Computed values

NiAl2 [I4/mmm], +6.75% shear strain between [001] and [100] / DFT (PBEsol) / lowest q = 0 optical phonon frequency ν<sub>opt</sub> (minus sign if imaginary) 166.6 cm^-1
MnMg<sub>4</sub>N<sub>4</sub> [#215] / PET-OMat-S (machine-learned potential) / lowest q = 0 optical phonon frequency ν<sub>opt</sub> (minus sign if imaginary) 143.4 cm^-1
ordered Hf<sub>0.5</sub>Zr<sub>0.5</sub>N [#123], (001)-plane biaxial strain: +1.6% / DFT (r2SCAN) / lowest q = 0 optical phonon frequency ν<sub>opt</sub> (minus sign if imaginary) 170.4 cm^-1
ordered AgInSe<sub>0.5</sub>S<sub>1.5</sub> [#5] / DFT (PBEsol) / lowest q = 0 optical phonon frequency ν<sub>opt</sub> (minus sign if imaginary) 27.59 cm^-1